Simulation summary

1. (0001) surface of β-Si3N4 terminated by NH2 (6.0 nm⁻²) and NH (6.0 nm⁻²), etch step (*N)2(*NH)SiF + HCl(g) + NH3(g) → (*N)2SiClF···*NH2 + NH3(g) (HCl adding across the Si-N back bond (to *NH), with NH3 as the proton's relay), 1.50 nm² cell: r²SCAN+rVV10 (remark: a proton is already shared or passed in the adsorbed state) ZPVE correction to ΔE_coads of the two molecules in the pre-reaction state 0.25 eV
2. fluorinated anatase TiO2(101), with 5.2 terminal F and 5.2 bridging F per nm², etch step *TiF2 + *O + HF(g) + H2O(g) → *TiF2-F + *O-H + H2O(g), where F is shared with Ti (HF splitting its H-F bond over TiF2 and O, with H2O as the proton's relay), 1.16 nm² cell: r²SCAN+rVV10 zero-point-energy correction to the reactant co-adsorption energy before reaction 0.17 eV, ΔZPE of reaction (separated reactants → separated products) 0.14 eV